Simulation summary

Within PET-OMat-S (machine-learned potential), CoAl (space group P213) (+3.6% biaxial strain in the (111) plane) is found to have a cell volume per atom of 13 Å³/atom.

Within PBE, ordered TaW0.5Mo1.5 (space group Amm2, no. 38) is found to have a cell volume per atom of 17 Å³/atom.